A pair made of a H interstitial and Zn on the In site (Hᵢ–Zn_In) in bixbyite In₂O₃ (on the In site with 6 O neighbours at a mean 2.19 Å, net spin 1 μB at charge +1 and 0 μB at charge 0, in a metastable form at charge 0) was studied in HISS (remark: the carrier changes its orbital on the way; the host also self-traps holes; such barriers missed their lab check, and real ones can be far lower), where its non-radiative hole-capture barrier by Marcus theory, starting from charge state 0 equals 0.01 eV.

A pair made of a H interstitial and Zn on the Ga site (Hᵢ–Zn_Ga) in monoclinic Ga₂O₃ (on the Ga site with 4 O neighbours at a mean 1.84 Å, net spin 1 μB at charge +1 and 0 μB at charge 0) was studied in HSE06 (remark: from an extrapolated curve; such barriers missed their lab check, and real ones can be far lower), where its Marcus barrier height for electron trapping at the defect with charge +1 equals 1.21 eV.